DFT results

Ca2AlGeP (P21/m, No. 11), neutral Ge-site vacancy, 30-atom supercell, referenced to the pure elements | MS-B86bl (remark: doubtful: it includes the strain energy of another functional's geometry) | defect formation enthalpy ΔH_f: 2.24 eV
r-BN, neutral interstitial He, 50-atom supercell, B-rich conditions | HSE06 (remark: doubtful: it includes the strain energy of another functional's geometry) | defect formation enthalpy ΔH_f: 1.23 eV
ordered NbMoS3.5Se0.5 (Pm, No. 6), neutral S-site vacancy (site 6 of 7), 24-atom supercell, referenced to the pure elements | rev-vdW-DF2 (remark: doubtful: it includes the strain energy of another functional's geometry) | defect formation enthalpy ΔH_f: 3.26 eV
In7P4As3 (Cm, No. 8), neutral In-site vacancy (site 1 of 7), 42-atom supercell, referenced to the pure elements | HSE06 (remark: doubtful: it includes the strain energy of another functional's geometry) | defect formation enthalpy ΔH_f: 5.16 eV